formula  space group  theory  remark  energy of mixing from Sr3Zr2Nb2O12 and Ba3Zr2Nb2O12 in the R-3m structure [meV/atom]
BaSr2Zr2Nb2O12  R3m, #160  PBE0  doubtful: it includes the strain energy of another functional's geometry  -1.722